Simulation summary

* Ba2SeTe (space group R-3m): PET-OMAD-S (machine-learned potential) arithmetic mean of the Voigt and Reuss shear moduli 19.54 GPa, Young's modulus E in the Hill approximation 49.13 GPa, stiffness matrix element C11 57.10 GPa, stiffness matrix element C12 18.91 GPa, stiffness matrix element C13 24.83 GPa, stiffness matrix element C33 52.15 GPa
* KRbAgRhF6 (space group F-43m, #216): PET-MAD-S 1.6 (machine-learned potential) arithmetic mean of the Voigt and Reuss shear moduli 12.26 GPa, Young's modulus E in the Hill approximation 34.27 GPa, highest Gamma-point phonon wavenumber of the calculated cell 514.1 1/cm, Poisson's ratio (Voigt–Reuss–Hill average) 0.397, polycrystalline P-wave velocity 3.956 km/s, polycrystalline transverse sound velocity 1.633 km/s
* RbK3AuICl2 (space group Pm, #6): MACE-MPA-0 (machine-learned potential) arithmetic mean of the Voigt and Reuss shear moduli 6.79 GPa, Young's modulus E in the Hill approximation 17.67 GPa, highest Gamma-point phonon wavenumber of the calculated cell 132.7 1/cm, energy of mixing ΔE_mix (reference states: Rb4AuICl2 and K4AuICl2, both in space group P2/m) 3.543 meV atom⁻¹, Poisson's ratio (Voigt–Reuss–Hill average) 0.301, polycrystalline P-wave velocity 2.722 km/s
* LiHfPtTl (space group F-43m, #216): PET-OMAD-S (machine-learned potential) arithmetic mean of the Voigt and Reuss shear moduli 48.80 GPa, Young's modulus E in the Hill approximation 130.4 GPa, stiffness matrix element C11 163.1 GPa, stiffness matrix element C12 117.9 GPa, stiffness matrix element C44 81.19 GPa, Poisson's ratio (Voigt–Reuss–Hill average) 0.337
* B4Al2PSb5 (space group P3m1, #156): PET-OMat-S (machine-learned potential) arithmetic mean of the Voigt and Reuss shear moduli 50.70 GPa, Young's modulus E in the Hill approximation 125.5 GPa, stiffness matrix element C11 144.1 GPa, stiffness matrix element C12 39.79 GPa, stiffness matrix element C13 40.66 GPa, stiffness matrix element C33 195.3 GPa
* CaLa2O4 (space group Fd-3m): SevenNet-l3i5+D3(BJ) (machine-learned potential) arithmetic mean of the Voigt and Reuss shear moduli 36.62 GPa, Young's modulus E in the Hill approximation 97.30 GPa, stiffness matrix element C11 137.0 GPa, stiffness matrix element C12 73.25 GPa, stiffness matrix element C44 40.17 GPa, Poisson's ratio (Voigt–Reuss–Hill average) 0.328
* ordered Ta0.5Nb0.5Ru (space group Imma, #74): PET-OMAD-S (machine-learned potential) arithmetic mean of the Voigt and Reuss shear moduli 56.32 GPa, Young's modulus E in the Hill approximation 157.0 GPa, highest Gamma-point phonon wavenumber of the calculated cell 226.3 1/cm, energy of mixing ΔE_mix (reference states: TaRu and NbRu, both in space group Cmmm) 0.109 meV atom⁻¹, Poisson's ratio (Voigt–Reuss–Hill average) 0.394, polycrystalline P-wave velocity 5.012 km/s
* SrYAuSe3 (space group Cmcm, #63): PET-OMAD-S (machine-learned potential) arithmetic mean of the Voigt and Reuss shear moduli 17.65 GPa, Young's modulus E in the Hill approximation 47.38 GPa, highest Gamma-point phonon wavenumber of the calculated cell 187.5 1/cm, Poisson's ratio (Voigt–Reuss–Hill average) 0.342, polycrystalline P-wave velocity 3.261 km/s, polycrystalline transverse sound velocity 1.598 km/s
* PtRhCu10 (space group C2/m): SevenNet-l3i5 (machine-learned potential) arithmetic mean of the Voigt and Reuss shear moduli 45.01 GPa, Young's modulus E in the Hill approximation 123.7 GPa, highest Gamma-point phonon wavenumber of the calculated cell 250.6 1/cm, energy of mixing ΔE_mix (reference states: RhCu5 and PtCu5, both in space group Cmmm) 1.345 meV atom⁻¹, Poisson's ratio (Voigt–Reuss–Hill average) 0.374, polycrystalline P-wave velocity 4.641 km/s
* Mg2Zn3SSe4 (space group R3m, #160): PET-OMat-S (machine-learned potential) arithmetic mean of the Voigt and Reuss shear moduli 21.65 GPa, Young's modulus E in the Hill approximation 57.05 GPa, stiffness matrix element C11 86.16 GPa, stiffness matrix element C12 36.34 GPa, stiffness matrix element C13 31.30 GPa, stiffness matrix element C33 99.13 GPa
* MgGa2SnAs4 (space group I-42m): PBE0 arithmetic mean of the Voigt and Reuss shear moduli 34.05 GPa, Young's modulus E in the Hill approximation 86.51 GPa, stiffness matrix element C11 91.79 GPa, stiffness matrix element C12 47.12 GPa, stiffness matrix element C13 47.24 GPa, stiffness matrix element C33 98.01 GPa
* Hf2GaC (space group P6_3/mmc, #194): MACE-MPA-0 (machine-learned potential) arithmetic mean of the Voigt and Reuss shear moduli 81.26 GPa, Young's modulus E in the Hill approximation 200.9 GPa, stiffness matrix element C11 258.9 GPa, stiffness matrix element C12 90.67 GPa, stiffness matrix element C13 74.73 GPa, stiffness matrix element C33 170.6 GPa
* SrAl2S4 (space group I422, #97): PBEsol+SOC arithmetic mean of the Voigt and Reuss shear moduli 24.98 GPa, Young's modulus E in the Hill approximation 61.97 GPa, stiffness matrix element C11 61.47 GPa, stiffness matrix element C12 22.12 GPa, stiffness matrix element C13 19.92 GPa
* Ga3AlP3Sb (space group R3m): GFN1-xTB (tight binding) arithmetic mean of the Voigt and Reuss shear moduli 31.01 GPa, Young's modulus E in the Hill approximation 80.71 GPa, stiffness matrix element C11 113.5 GPa, stiffness matrix element C12 46.17 GPa, stiffness matrix element C13 42.88 GPa, stiffness matrix element C33 118.5 GPa
* HgZn3SeTe3 (space group Amm2, #38): Stillinger-Weber (force field) arithmetic mean of the Voigt and Reuss shear moduli 23.75 GPa, Young's modulus E in the Hill approximation 63.33 GPa, Poisson's ratio (Voigt–Reuss–Hill average) 0.334, polycrystalline P-wave velocity 3.869 km/s, polycrystalline transverse sound velocity 1.934 km/s, Debye characteristic temperature from elastic data 212.5 K
* Ca2Zn3CdSe4Te2 (space group P1, #1): MACE-MPA-0+D3(BJ) (machine-learned potential) arithmetic mean of the Voigt and Reuss shear moduli 16.27 GPa, Young's modulus E in the Hill approximation 43.25 GPa, Poisson's ratio (Voigt–Reuss–Hill average) 0.330, polycrystalline P-wave velocity 3.554 km/s, polycrystalline transverse sound velocity 1.792 km/s, Debye characteristic temperature from elastic data 201.3 K
* InGa3P3Sb (space group Pm, #6): DFT-PBEsol arithmetic mean of the Voigt and Reuss shear moduli 37.39 GPa, Young's modulus E in the Hill approximation 94.70 GPa, Poisson's ratio (Voigt–Reuss–Hill average) 0.267, calculated Vickers hardness (empirical relation) 5.646 GPa, polycrystalline P-wave velocity 4.962 km/s, polycrystalline transverse sound velocity 2.800 km/s
* Sr2ZnSbBi (space group Cmc2_1, #36): DFT-PBEsol arithmetic mean of the Voigt and Reuss shear moduli 18.99 GPa, Young's modulus E in the Hill approximation 47.88 GPa, Poisson's ratio (Voigt–Reuss–Hill average) 0.261, polycrystalline P-wave velocity 3.130 km/s, polycrystalline transverse sound velocity 1.781 km/s, Debye characteristic temperature from elastic data 186.2 K
* ordered Sn0.6Ge0.2Si0.2 (space group R3m, #160): GFN1-xTB (tight binding) arithmetic mean of the Voigt and Reuss shear moduli 18.53 GPa, Young's modulus E in the Hill approximation 50.68 GPa, stiffness matrix element C11 92.11 GPa, stiffness matrix element C12 60.77 GPa, stiffness matrix element C13 42.05 GPa, stiffness matrix element C33 100.8 GPa
* CaNiSi3 (space group I4mm, #107): SevenNet-0 (machine-learned potential) arithmetic mean of the Voigt and Reuss shear moduli 23.18 GPa, Young's modulus E in the Hill approximation 64.18 GPa, stiffness matrix element C11 123.0 GPa, stiffness matrix element C12 66.92 GPa, stiffness matrix element C13 80.36 GPa, stiffness matrix element C33 138.2 GPa
* CsK2CeCl6 (space group R3, #146): MACE-MPA-0 (machine-learned potential) arithmetic mean of the Voigt and Reuss shear moduli 3.06 GPa, Young's modulus E in the Hill approximation 8.39 GPa, stiffness matrix element C11 17.21 GPa, stiffness matrix element C12 10.87 GPa, stiffness matrix element C13 7.77 GPa, stiffness matrix element C33 12.50 GPa
* YInS2 (space group R-3m): PET-OMAD-S (machine-learned potential) arithmetic mean of the Voigt and Reuss shear moduli 26.27 GPa, Young's modulus E in the Hill approximation 66.60 GPa, stiffness matrix element C11 83.64 GPa, stiffness matrix element C12 24.35 GPa, stiffness matrix element C13 31.08 GPa, stiffness matrix element C33 90.86 GPa
* Y2AuCu (space group Amm2, #38): PET-MAD-S 1.6 (machine-learned potential) arithmetic mean of the Voigt and Reuss shear moduli 24.60 GPa, Young's modulus E in the Hill approximation 66.41 GPa, Poisson's ratio (Voigt–Reuss–Hill average) 0.349, polycrystalline P-wave velocity 3.653 km/s, polycrystalline transverse sound velocity 1.757 km/s, Debye characteristic temperature from elastic data 207.3 K
* Sr2Ca4GeO8 (space group I4/mmm, #139): SevenNet-0+D3(BJ) (machine-learned potential) arithmetic mean of the Voigt and Reuss shear moduli 58.06 GPa, Young's modulus E in the Hill approximation 146.3 GPa, highest Gamma-point phonon wavenumber of the calculated cell 544.9 1/cm, energy of mixing ΔE_mix (reference states: Ca6GeO8 and Sr6GeO8, both in space group Fm-3m) 35.38 meV atom⁻¹, Poisson's ratio (Voigt–Reuss–Hill average) 0.260, polycrystalline P-wave velocity 6.712 km/s
* otavite (CdCO3), at 1.5 GPa: DFT-PBEsol arithmetic mean of the Voigt and Reuss shear moduli 36.00 GPa, Young's modulus E in the Hill approximation 97.43 GPa, stiffness matrix element C11 201.9 GPa, stiffness matrix element C12 107.8 GPa, stiffness matrix element C13 86.50 GPa
* RaBaSrSe3 (space group C2/m, #12): PET-MAD-S 1.6 (machine-learned potential) arithmetic mean of the Voigt and Reuss shear moduli 23.49 GPa, Young's modulus E in the Hill approximation 58.37 GPa, highest Gamma-point phonon wavenumber of the calculated cell 173.0 1/cm, energy of mixing ΔE_mix (reference states: RaSr2Se3 and RaBa2Se3, both in space group P-3m1) 9.725 meV atom⁻¹, Poisson's ratio (Voigt–Reuss–Hill average) 0.242, polycrystalline P-wave velocity 3.600 km/s
* ScVO4 (space group Cmcm, #63): DFT-r2SCAN arithmetic mean of the Voigt and Reuss shear moduli 51.46 GPa, Young's modulus E in the Hill approximation 130.2 GPa, Poisson's ratio (Voigt–Reuss–Hill average) 0.265, polycrystalline P-wave velocity 6.899 km/s, polycrystalline transverse sound velocity 3.902 km/s
* GaBP2 (space group P-4m2, #115): DFT-PBEsol arithmetic mean of the Voigt and Reuss shear moduli 83.97 GPa, Young's modulus E in the Hill approximation 203.3 GPa, stiffness matrix element C11 234.2 GPa, stiffness matrix element C12 34.65 GPa, stiffness matrix element C13 72.47 GPa
* LiZrIn6 (space group P4/mmm, #123): PET-MAD-S 1.6 (machine-learned potential) arithmetic mean of the Voigt and Reuss shear moduli 26.51 GPa, Young's modulus E in the Hill approximation 69.05 GPa, stiffness matrix element C11 93.87 GPa, stiffness matrix element C12 47.10 GPa, stiffness matrix element C13 37.99 GPa, stiffness matrix element C33 90.98 GPa
* ZrIrGe (space group P-6m2, #187): MACE-MPA-0 (machine-learned potential) arithmetic mean of the Voigt and Reuss shear moduli 65.30 GPa, Young's modulus E in the Hill approximation 173.4 GPa, stiffness matrix element C11 335.3 GPa, stiffness matrix element C12 211.4 GPa, stiffness matrix element C13 89.33 GPa, stiffness matrix element C33 189.6 GPa
* Mg2ZnBi2 (space group P3m1, #156): PET-MAD-S 1.6 (machine-learned potential) arithmetic mean of the Voigt and Reuss shear moduli 19.32 GPa, Young's modulus E in the Hill approximation 50.73 GPa, stiffness matrix element C11 76.76 GPa, stiffness matrix element C12 35.21 GPa, stiffness matrix element C13 25.43 GPa, stiffness matrix element C33 80.61 GPa
* half-Heusler TiCoAs: PET-OMAD-S (machine-learned potential) arithmetic mean of the Voigt and Reuss shear moduli 82.08 GPa, Young's modulus E in the Hill approximation 207.4 GPa, stiffness matrix element C11 251.2 GPa, stiffness matrix element C12 93.42 GPa, stiffness matrix element C44 84.27 GPa, Poisson's ratio (Voigt–Reuss–Hill average) 0.263